Task: estimate the r2SCAN+rVV10 result for Ge4(CO3)Cl6·H2O [P21/m].
Answer: crystal density 3.23 g/cm3, formation energy ΔEcp relative to the most competing phases 164 meV atom⁻¹ and atomization energy per atom 3.87 eV/atom

Q: What does r2SCAN give for Sc4C2As [Cmcm, No. 63]?
A: The crystal density is 4.10 g/cm3, the formation energy ΔEcp relative to the most competing phases is -32 meV atom⁻¹, the atomization energy per atom is 5.83 eV/atom and the density of states at the Fermi level is 0.17 per eV per atom.